rock-salt CaO with 4 Sr for Ca in 16 formula units, one quasi-random cell, stress-free, space group Fmm2, pseudocubic axes a ≤ b ≤ c by GGA-PBEsol (remark: not checked against measurements; includes local shifts around the defects) -> average polar displacement of Ca along a 0.001 angstrom, polar displacement parallel to b averaged over calcium sites 0.001 angstrom, avg. Ca polar shift ∥ c 0.000 angstrom, ionic polarization P_ion (nominal charges) 0.0 μC/cm2